Calculated properties

With r²SCAN, we obtain for the MoTiN$_{2}$(10$\bar{1}$0) surface (P$\bar{3}$m1, no. 164) (film thickness 9.8 Å) a D(E) averaged from about 0.2 eV below to about 0.2 eV above E$_{F}$ of 0.410 states/eV per atom.